Calculated properties

compound	symmetry	case	functional	ionization energy [eV]
RbLi2YCl6(11-20) slab	R-3, #148	13.0 Å film	optB86b-vdW	7.3
MgGeF4	P1, #1	atomically thin sheet, 1 layer	rVV10	7.2
Ba2CdAsBi(1 0 0) slab	Cmc2_1, #36	7.1 Å film	DFT-r2SCAN	3.5
K2CaBr4	-	slab model of the (100) surface, about 12 Å thick (on the ordered crystal's own axes), with I for the outermost Br	DFT (LDA)	6.0
Sr2SeBr2	R-3m	sheet, 3 layers	rVV10	6.7
Cs2NiH4(1 0 0) slab	I4/mmm, #139	15.2 Å film	DFT-PBEsol	3.1
Cd4HgS4Se(0 1 0) slab	Cm, #8	6.2 Å film	SOGGA	5.7
InGaPAs(1 0 0) slab	Pmm2, #25	10.1 Å film	DFT-r2SCAN	5.2